Calculated properties

When Hf₄CN₂ in I4̄m2 is calculated with r2SCAN, the N(E) within ~0.4 eV of E_F is 0.471 states/eV per atom.